crystal, space group, system, functional, calculated direct band gap [eV]
SnZnS2, R3m, "(0001) biaxial strain, ε = +1.2%", LDA, 0.830